Crystal; System; Functional; Remark; Result
HCl-mediated Zr–O bond scission in the ZrO2 model cluster ZrF3-OZr(OH)3 in water; 3 extra explicit H2O, [preassociated etchant] = 1 M, via initial coordination of the entering group to the metal; ωB97M-V/C-PCM//B3LYP-D4; "this method missed its lab check; includes the metal's uptake of water; the metal may hold too few waters; forms with a further bridge, which can be much lower, were left out"; "ΔG(separated reactants → reactant complex) at 25 °C -128.1 kJ/mol; first transition-state free energy referenced to the reactants at infinite separation (zirconium–chlorine bond formation, 25 °C) -107.8 kJ/mol; ΔG(separated reactants → intermediate) at 25 °C, with the bond still intact and a new ligand other than water on the metal -185.7 kJ/mol; relative free energy of TS2 at 25 °C (Zr-O cleavage, separated reactants taken as zero) -121.4 kJ/mol; relative free energy of the product complex (PC) at 25 °C, with the sum of the isolated reactants set to zero -137.7 kJ/mol"
aqueous cleavage of the B-N bond of B(OH)2-NHBH2 (a cluster model of boron nitride) by water (helped by H3PO4); plus 3 explicit H2O, etchant conc. 1 M, proceeding associatively; PBE0-D3(BJ)/SMD//B3LYP-D4; this method missed its lab check; "ΔG(separated reactants → reactant complex) at 25 °C 19.0 kJ/mol; first transition-state free energy referenced to the reactants at infinite separation (boron–oxygen bond formation, 25 °C) 63.6 kJ/mol; free energy of intermediate 1 (adduct) at 25 °C with respect to the separated reactants 58.3 kJ/mol; TS2 free energy vs. free reactants (2 H transfers, 25 °C) 71.8 kJ/mol; Gibbs energy ΔG of the 2nd intermediate (addition complex) relative to the infinitely separated reactants at 25 °C 55.4 kJ/mol; relative free energy of the product complex (PC) at 25 °C, with the sum of the isolated reactants set to zero -13.6 kJ/mol"
the aqueous cleavage of the Si-Cl bond of SiCl2(OH)-Cl by F⁻; 3 further explicit waters, etchant at 1 mol/L, associative path; PBE0-D3(BJ)/SMD//B3LYP-D4; this method missed its lab check; "ΔG(separated reactants → reactant complex) at 25 °C 1.5 kJ/mol; first transition-state free energy referenced to the reactants at infinite separation (silicon–fluorine bond formation, 25 °C) 39.5 kJ/mol; Gibbs free energy of the intermediate (adduct) relative to the separated reactants at 25 °C -28.8 kJ/mol; relative free energy of TS2 at 25 °C (Si-Cl cleavage, separated reactants taken as zero) -26.6 kJ/mol; relative free energy of the product complex (PC) at 25 °C, with the sum of the isolated reactants set to zero -58.7 kJ/mol"
Zr(OH)3-OZr(OH)3 + 2 HF reaction (aqueous, Zr-O cleavage, ZrO2 cluster model); 3 extra explicit H2O, [preassociated etchant] = 1 M, via initial coordination of the entering group to the metal; r²SCAN-D4/SMD//B3LYP-D4; "this method missed its lab check; includes the metal's uptake of water; the metal may hold too few waters; forms with a further bridge, which can be much lower, were left out"; "ΔG(separated reactants → reactant complex) at 25 °C -73.1 kJ/mol; first transition-state free energy with respect to infinitely separated reactants (zirconium–fluorine bond formation and hydrogen transfer, 25 °C) -60.4 kJ/mol; relative free energy ΔG of IM1 at 25 °C (bond still intact, new ligand other than water at the metal centre, separated reactants taken as zero) -129.4 kJ/mol; free energy of the second transition state (Zr-F bond formation with 2 hydrogen transfers) with respect to the isolated reactants at 25 °C -95.3 kJ/mol; second-intermediate free energy referenced to the free reactants (bond not yet broken, entering group other than water bonded to the metal, 25 °C) -172.0 kJ/mol; TS3 Gibbs energy vs. free reactants (2 H transfers, 25 °C) -129.0 kJ/mol"
the aqueous cleavage of the Hf-O bond of Hf(OH)3-OHf(OH)3 (a cluster model of HfO2) by oxalic acid; 3 further explicit waters, etchant at 1 mol/L, a path on which the metal first binds the new group; r²SCAN-D4/SMD//B3LYP-D4; "this method missed its lab check; includes the metal's uptake of water; the metal may hold too few waters; forms with a further bridge, which can be much lower, were left out"; "ΔG(separated reactants → reactant complex) at 25 °C -106.8 kJ/mol; first transition-state free energy referenced to the reactants at infinite separation (hafnium–oxygen bond formation, 25 °C) -93.0 kJ/mol; relative free energy ΔG of IM1 at 25 °C (bond still intact, new ligand other than water at the metal centre, separated reactants taken as zero) -123.3 kJ/mol; G(TS2) − ΣG(isolated reactants) for the Hf–O bond-forming step at 25 °C -89.7 kJ/mol; second-intermediate free energy referenced to the free reactants (bond not yet broken, entering group other than water bonded to the metal, 25 °C) -151.9 kJ/mol; relative free energy of the product complex (PC) at 25 °C, with the sum of the isolated reactants set to zero -128.4 kJ/mol"
the aqueous cleavage of the Si-N bond of Si(NHSiH3)(NH2)2-NH2 (a cluster model of silicon nitride) by H3PO4; 3 further explicit waters, etchant at 1 mol/L, associative path; LC-ωPBE-D3(BJ)/SMD//B3LYP-D4; this method missed its lab check; "ΔG(separated reactants → reactant complex) at 25 °C -18.1 kJ/mol; first transition-state free energy referenced to the reactants at infinite separation (silicon–oxygen bond formation, 25 °C) 0.6 kJ/mol; free energy of intermediate 1 (adduct) at 25 °C with respect to the separated reactants -24.5 kJ/mol; Gibbs energy ΔG of the 2nd intermediate (addition complex) relative to the infinitely separated reactants at 25 °C -71.8 kJ/mol; ΔG(TS3, H transfer) vs. separated reactants at 25 °C -58.6 kJ/mol; relative Gibbs energy of intermediate 3 (adduct, 25 °C, separated reactants = 0) -63.1 kJ/mol"
the aqueous cleavage of the Si-O bond of SiF3-OSi(OH)3 (a cluster model of SiO2) by water; 3 further explicit waters, in pure water, associative path; r²SCAN-D4/SMD//B3LYP-D4; this method missed its lab check; "ΔG(separated reactants → reactant complex) at 25 °C 2.3 kJ/mol; first transition-state free energy referenced to the reactants at infinite separation (silicon–oxygen bond formation, 25 °C) 15.3 kJ/mol; free energy of intermediate 1 (adduct) at 25 °C with respect to the separated reactants 2.0 kJ/mol; Gibbs energy ΔG of the 2nd intermediate (addition complex) relative to the infinitely separated reactants at 25 °C -1.9 kJ/mol; ΔG(TS3, H transfer) vs. separated reactants at 25 °C 17.8 kJ/mol; relative Gibbs energy of intermediate 3 (adduct, 25 °C, separated reactants = 0) 18.5 kJ/mol"
aqueous cleavage of the Si-N bond of Si(OH)3-NHSiH3 (a cluster model of silicon nitride) by water (helped by acetic acid); plus 3 explicit H2O, etchant conc. 1 M, proceeding associatively; LC-ωPBE-D3(BJ)/SMD//B3LYP-D4; this method missed its lab check; "ΔG(separated reactants → reactant complex) at 25 °C 11.9 kJ/mol; first transition-state free energy referenced to the reactants at infinite separation (silicon–oxygen bond formation, 25 °C) 48.2 kJ/mol; free energy of intermediate 1 (adduct) at 25 °C with respect to the separated reactants 26.1 kJ/mol; Gibbs energy ΔG of the 2nd intermediate (addition complex) relative to the infinitely separated reactants at 25 °C 21.2 kJ/mol; ΔG(TS3, Si–N cleavage) vs. separated reactants at 25 °C 28.6 kJ/mol; relative free energy of the product complex (PC) at 25 °C, with the sum of the isolated reactants set to zero -25.0 kJ/mol"